compound, space group, system, method, remark, result, expt.
2H-TaS2, -, -, PBE+D3(BJ), -, density of states within about 0.2 eV of the Fermi level 0.752 states/eV per atom, -
Si5C3Ge2, No. 8, "B_C (site 2 of 3), 16.7% B doping", GGA-PBEsol, doubtful, density of states within about 0.4 eV of the Fermi level 0.110 states/eV per atom, -
Ta2NbC3, No. 71, -, PET-MAD-S 1.6 (machine-learned potential), -, shear modulus (Hill average) 137.8 GPa; Young's modulus (Hill average) 348.0 GPa; highest zone-centre vibration of the computed cell 588.5 cm⁻¹; energy of mixing from TaC and NbC in the Fm-3m structure -13.51 meV/atom; Poisson's ratio (Hill average) 0.263; longitudinal speed of sound in a polycrystal 5.934 km/s, -
Ti2CN(110), No. 123, 8.5 Å thick, LDA, -, work function 3.93 eV, -
Nb6GaGe, No. 200, -, r²SCAN, -, theoretical band gap 0.00 eV, -
GaAlNP(11-20), No. 160, 5.3 Å thick, GGA-PBE, -, surface energy 0.73 J/m², -
FeB-type TiSi, Pnma, "(010) surface, 5.4 Å film", MACE-MPA-0 (machine-learned potential), -, surface energy 1.91 J/m², -
CuSnO2, No. 99, "atomically thin sheet, 3L", PBE+D3(BJ), doubtful, work function 5.17 eV, -
Na2BrCl, No. 123, -, GGA-PBE, -, shear modulus (Hill average) 12.74 GPa; Young's modulus (Hill average) 31.93 GPa; highest zone-centre vibration of the computed cell 164.7 cm⁻¹; energy of mixing from NaCl and NaBr in the Fm-3m structure 11.47 meV/atom; Poisson's ratio (Hill average) 0.253; longitudinal speed of sound in a polycrystal 3.810 km/s, -
BaSrHfZrO6, No. 47, -, HSE, -, theoretical band gap 4.98 eV, -
PtSeTe, No. 156, -, SCAN, -, density of states within about 0.4 eV of the Fermi level 0.276 states/eV per atom, -
karrooite (MgTi2O5), Cmcm, "(001) surface, 15.2 Å film", rev-vdW-DF2, -, theoretical band gap 2.11 eV, bulk MgTi2O5 (Cmcm): band gap 3.6 eV (298 K)